DFT results

r2SCAN meta-GGA predicts that La3PdGe2 (Pnma) has a mean Bader charge (La) of 1.36 e, a mean Bader charge (Pd) of -1.05 e and a mean Bader charge (Ge) of -1.51 e.

r2SCAN meta-GGA gives Ag7NbS6 (P1) a mean Bader charge (Ag) of 0.40 e, a mean Bader charge (Nb) of 1.87 e and a mean Bader charge (S) of -0.78 e.

r²SCAN+U predicts that Br6 Cs1 Pu1 Sr1 (P-31c, No. 163) has a mean Bader charge (Cs) of 0.89 e, a mean Bader charge (Sr) of 1.60 e, a mean Bader charge (Pu) of 1.96 e and a mean Bader charge (Br) of -0.74 e.

r²SCAN+U predicts that Br5 Ce2 (P21/m, No. 11) has a mean Bader charge (Ce) of 1.77 e and a mean Bader charge (Br) of -0.71 e.

r2SCAN meta-GGA gives TiV2Co9 (P4/mmm) a mean Bader charge (Ti) of 1.40 e, a mean Bader charge (V) of 1.08 e and a mean Bader charge (Co) of -0.40 e.

r2SCAN meta-GGA predicts that Ni2 Pd1 Pt1 (P4/mmm, No. 123) has a mean Bader charge (Ni) of 0.36 e, a mean Bader charge (Pd) of -0.17 e and a mean Bader charge (Pt) of -0.54 e.

r2SCAN meta-GGA gives La2ScIn3 (P4/mmm) a mean Bader charge (La) of 1.14 e, a mean Bader charge (Sc) of 1.37 e and a mean Bader charge (In) of -1.22 e.

r2SCAN meta-GGA predicts that Al4 La3 Zn4 (Immm, No. 71) has a mean Bader charge (La) of 1.39 e, a mean Bader charge (Zn) of -1.33 e and a mean Bader charge (Al) of 0.28 e.